Crystal, System, Functional, Remark, Result
"near-interface Si dangling bond (back bonds: 2 Si, 1 O) in SiO₂ on Si(001)", "1.2 Å into the Si from interface 1, total charge +1, reaction: Si-H + H in a bond of the channel → bare Si + H2", DFT-r2SCAN, one path at one site in one model; the same calculation in HSE06 missed its lab check, activation energy of the reverse reaction 0.71 eV
amorphous Si3N4 with 4.3 NH2 and 4.3 NH per nm², "reaction NH2* + H2S → SH* + NH3 (surface group's replacement), slab area 1.16 nm² per cell", rev-vdW-DF2//r²SCAN+rVV10, not checked against measurements; a higher saddle may lie on the way; its edge-sharing tetrahedra may be unusually reactive; one patch of a glass that a learned potential made; the by-product is still bonded, backward activation energy from the adsorbed product complex 0.19 eV
α-cristobalite SiO2(101) with 4.9 single silanols per nm², "etch step (*CH2)2(*O)SiF + HF(g) + H2O(g) → (*CH2)2SiF2 + *OH + H2O(g) (HF breaking the Si-O back bond, with H2O as the proton's relay; CH2 in place of two of the site's O neighbours), 1.63 nm² cell", HSE06-D3(BJ)//r²SCAN+rVV10, r2SCAN+rVV10 missed its lab check on barriers; a higher saddle may lie on the way; a lower path may exist; the saddle covers only a later part of the step; the saddle covers only part of the step, backward barrier from the surface-bound products 1.75 eV
"near-interface Si dangling bond (back bonds: 2 Si, 1 O) in HfO₂ on Si(001)", "0.4 Å into the Si from interface 1, the upper (001) face of Si against HfO2, total charge 0, reaction: Si• + HCl → Si-Cl + H", HISS, "one path at one site in one model; the released atom ends up bonded, not free; an end point may not be fully relaxed; the climb out of an intermediate well exceeds this barrier; more than one step, with one saddle converged; the path dips below its end; the products have a lower arrangement; not checked against measurements", activation energy of the reverse reaction 0.97 eV
"AlN(10-10), with one OH on each top Al and one H on each top N", "etch step *Al + *NH + HF(g) + HF(g) → *Al-F + *NH-H + HF(g) (HF splitting its H-F bond over Al and NH, with a second HF as the proton's relay), 0.93 nm² cell", HSE06-D3(BJ)//r²SCAN+rVV10, "not checked against measurements; a higher saddle may lie on the way; other bonds change too; the saddle covers only a later part of the step; the saddle covers only part of the step; the surface is metastable, as it has a lower form", backward barrier from the surface-bound products 0.02 eV
"Si0.5Ge0.5(100)-(2×1), with one Cl on each dimer atom", "etch step (*Ge)GeCl3 + H(g) → *Ge• + GeHCl3(g) (H• breaking the last Ge-Ge back bond; once the site has reacted with 2 Cl2), at a site with one Ge that starts bonded to Cl at 2.17, Cl at 2.17, Cl at 2.19 and Ge at 2.57 Å, whose 2.57 Å bond breaks, 1.22 nm² cell", HSE06-D3(BJ)//r²SCAN+rVV10, this method missed its lab check on barriers; a lower path may exist; includes the strain of a crowded layer; may include the relief of strain in an etched pit; one random arrangement of the alloy; semilocal DFT tends to lower or remove radicals' barriers, backward barrier from the surface-bound products 3.47 eV
H-terminated Si(110) (one H per surface Si atom), "etch step (*Si)(*SiH)2Si• + SF4(g) → (*Si)(*SiH)2SiF + SF3(g) (the dangling bond taking F from SF4), supercell cross-section 1.25 nm²", HSE06-D3(BJ)//r²SCAN+rVV10 with a CCSD(T) cluster correction, this method missed its lab check on barriers; its electronic state is in doubt; semilocal DFT tends to lower or remove radicals' barriers, backward barrier from the surface-bound products 2.26 eV
bare anatase TiO2(101), "reaction Ti(OiPr)4 → Ti(OiPr)3* + OiPr* (dissociative adsorption), 1.16 nm² cell", rev-vdW-DF2//r²SCAN+rVV10, r2SCAN+rVV10 missed its lab check on barriers; a higher saddle may lie on the way; crowded by its periodic images; the saddle covers only a later part of the step; the saddle covers only part of the step, reverse reaction barrier 0.22 eV